Calculated properties

1. 3C-carborundum, Si-site Co, net spin 1 μB at charge 0 and 2 μB at charge -1, in a metastable form at charge -1: hybrid DFT (HSE06) (remark: such values missed their lab check) PL band width W(0 K) for electron capture by the 0 state 0.37 eV, emission linewidth at 0 K for hole capture by the -1 charge state 0.35 eV
2. low quartz (silicon dioxide), pair made of Si-site C and O-site F, net spin 1 μB at charge 0 and 0 μB at charge -1, in a metastable form at charge -1: HISS (remark: it has rearranged away from the named sites; such values missed their lab check) emission linewidth at 0 K for hole capture by the -1 charge state 0.84 eV
3. c-elemental silicon, pair made of substitutional Al and substitutional Ga, net spin 1 μB at charge -1 and 0 μB at charge -2: HISS (remark: the pair isn't bound at some charges; such values missed their lab check) emission linewidth at 0 K for hole capture by the -2 charge state 0.18 eV
4. InGaZnO4 [P2/m], N on O's site next to a vacancy of Zn, with its cations ordered, on the O site with 2 Ga + 2 Zn neighbours at a mean 2.03 Å, net spin 0 μB at charge -1 and 1 μB at charge -2, in a metastable form at charge -1: DFT (r2SCAN) (remark: one charge is never the lowest (negative U); a lower electronic state was found; such values missed their lab check) PL band width W(0 K) for electron capture by the -1 state 0.39 eV
5. zinc-blende boron nitride, interstitial N, net spin 1 μB at charge 0 and 0 μB at charge -1: DFT (r2SCAN) (remark: such values missed their lab check) PL band width W(0 K) for electron capture by the 0 state 0.67 eV
6. wurtzite ZnO [P63mc], vacancy of Zn next to interstitial H, net spin 2 μB at charge +1 and 1 μB at charge 0: DD-r2SCAN (remark: such values missed their lab check) PL band width W(0 K) for electron capture by the +1 state 0.43 eV
7. α-aluminium oxide, oxygen divacancy, net spin 1 μB at charge +3 and 0 μB at charge +2: HISS (remark: one charge is never the lowest (negative U); a lower electronic state was found; the pair isn't bound at some charges; such values missed their lab check) PL band width W(0 K) for electron capture by the +3 state 0.71 eV, emission linewidth at 0 K for hole capture by the +2 charge state 0.74 eV
8. monoclinic HfO2 [P21/c], interstitial Fe, net spin 3 μB at charge +1 and 2 μB at charge 0: hybrid DFT (HSE06) (remark: a lower electronic state was found; one vibration describes it poorly; the host also self-traps holes; such values missed their lab check) emission linewidth at 0 K for hole capture by the 0 charge state 0.39 eV
9. A-lanthanum(III) oxide, La-site Co, net spin 4 μB at charge 0 and 3 μB at charge -1: DFT (r2SCAN) (remark: the host also self-traps holes; such values missed their lab check) emission linewidth at 0 K for hole capture by the -1 charge state 0.48 eV
10. bixbyite In2O3 [Ia-3], interstitial N, net spin 2 μB at charge +1 and 1 μB at charge 0: DFT (r2SCAN) (remark: the host also self-traps holes; such values missed their lab check) emission linewidth at 0 K for hole capture by the 0 charge state 0.44 eV
11. diamond-cubic Ge [Fd-3m], B on Ge's site next to N on Ge's site, net spin 2 μB at charge -2 and 1 μB at charge -3: hybrid DFT (HSE06) (remark: one charge is never the lowest (negative U); the spin is unsure; a lower electronic state was found; it has rearranged away from the named sites; the pair isn't bound at some charges; such values missed their lab check) emission linewidth at 0 K for hole capture by the -3 charge state 0.13 eV
12. anatase titania [I4₁/amd], Ti-site Fe, net spin 3 μB at charge +1 and 4 μB at charge 0: DD-r2SCAN (remark: the same atoms are lower as another defect; such values missed their lab check) PL band width W(0 K) for electron capture by the +1 state 0.67 eV
13. rutile stannic oxide [P4₂/mnm], Sn-site Re, net spin 1 μB at charge +2 and 2 μB at charge +1: hybrid DFT (HSE06) (remark: such values missed their lab check) emission linewidth at 0 K for hole capture by the +1 charge state 0.53 eV
14. baddeleyite (zirconium oxide), O-site As, on the O site with 3 Zr neighbours at a mean 2.09 Å, net spin 1 μB at charge +6 and 0 μB at charge +5, in a metastable form at charge +5: hybrid DFT (HSE06) (remark: it has rearranged away from the named sites; one charge is never the lowest (negative U); an unsure charge correction; such values missed their lab check) PL band width W(0 K) for electron capture by the +6 state 0.57 eV
15. β-Si3N4 [P63/m], vacancy of Si next to interstitial H, net spin 0 μB at charge +1 and 1 μB at charge 0, in a metastable form at charge 0: hybrid DFT (HSE06) (remark: the same atoms are lower as another defect; such values missed their lab check) PL band width W(0 K) for electron capture by the +1 state 0.62 eV
16. hafnium orthosilicate (HfSiO₄) [I4₁/amd], Hf-site Sb, net spin 1 μB at charge -4 and 0 μB at charge -5: DD-r2SCAN (remark: one charge is never the lowest (negative U); it has rearranged away from the named sites; an unsure charge correction; such values missed their lab check) emission linewidth at 0 K for hole capture by the -5 charge state 0.56 eV
17. ordered Hf₀.₅Zr₀.₅O₂ [Pc], O-site F, on the O site with 1 Hf + 2 Zr neighbours at a mean 2.11 Å, net spin 0 μB at charge +1 and 1 μB at charge 0, in a metastable form at charge +1: HISS (remark: the host also self-traps holes; such values missed their lab check) emission linewidth at 0 K for hole capture by the 0 charge state 0.59 eV
18. cubic indium(III) phosphide [F4̄3m], P-on-In antisite defect, net spin 1 μB at charge +1 and 0 μB at charge 0, in a metastable form at charge 0: hybrid DFT (HSE06) (remark: such values missed their lab check) emission linewidth at 0 K for hole capture by the 0 charge state 0.14 eV
19. C [Fd-3m], Y on C's site, net spin 1 μB at charge 0 and 0 μB at charge -1: hybrid DFT (HSE06) (remark: such values missed their lab check) PL band width W(0 K) for electron capture by the 0 state 0.21 eV
20. 2H-aluminium nitride, pair made of Al-site Ge and a N vacancy, net spin 0 μB at charge -2 and 1 μB at charge -3: hybrid DFT (HSE06) (remark: such values missed their lab check) emission linewidth at 0 K for hole capture by the -3 charge state 0.45 eV
21. beta-Ga2O3 [C2/m], Ca on Ga's site next to a vacancy of Ga, on the Ga site with 4 O neighbours at a mean 1.84 Å and the Ga site with 6 O neighbours at a mean 2.00 Å, net spin 2 μB at charge 0 and 1 μB at charge -1: DD-r2SCAN (remark: the same atoms are lower as another defect; the host also self-traps holes; such values missed their lab check) emission linewidth at 0 K for hole capture by the -1 charge state 0.54 eV
22. cubic Y2O3 [Ia-3], Sb on Y's site, on the Y site with 6 O neighbours at a mean 2.28 Å, net spin 1 μB at charge +1 and 0 μB at charge 0: HISS (remark: one charge is never the lowest (negative U); such values missed their lab check) PL band width W(0 K) for electron capture by the +1 state 0.61 eV
23. zinc-blende GaAs [F-43m], Ga on As's site next to interstitial H, net spin 0 μB at charge +1 and 1 μB at charge 0: HISS (remark: the spin is unsure; such values missed their lab check) PL band width W(0 K) for electron capture by the +1 state 0.23 eV
24. periclase (magnesia), Mg-site Zr, net spin 0 μB at charge +2 and 1 μB at charge +1: DFT (r2SCAN) (remark: such values missed their lab check) emission linewidth at 0 K for hole capture by the +1 charge state 0.73 eV
25. ceria (cerium(IV) oxide) [Fm3̄m], O vacancy, net spin 1 μB at charge +1 and 2 μB at charge 0: HISS (remark: such values missed their lab check) emission linewidth at 0 K for hole capture by the 0 charge state 0.56 eV
26. wurtzite gallium(III) nitride [P6₃mc], pair made of N-site O and a Ga vacancy, net spin 1 μB at charge +1 and 2 μB at charge 0: DFT (r2SCAN) (remark: the spin is unsure; may be a broken-symmetry spin state; such values missed their lab check) PL band width W(0 K) for electron capture by the +1 state 0.33 eV
27. zinc-blende gallium(III) phosphide, Ga-site Pt, net spin 2 μB at charge +1 and 3 μB at charge 0: DD-r2SCAN (remark: the spin is unsure; such values missed their lab check) PL band width W(0 K) for electron capture by the +1 state 0.14 eV, emission linewidth at 0 K for hole capture by the 0 charge state 0.12 eV
28. rhombohedral lanthanum aluminum oxide [R3̄c], Al-site Co, net spin 3 μB at charge -1 and 2 μB at charge -2: DFT (r2SCAN) (remark: such values missed their lab check) emission linewidth at 0 K for hole capture by the -2 charge state 0.48 eV
29. argutite (germanium oxide), Ge-site Tc, net spin 3 μB at charge 0 and 2 μB at charge -1: hybrid DFT (HSE06) (remark: such values missed their lab check) emission linewidth at 0 K for hole capture by the -1 charge state 0.55 eV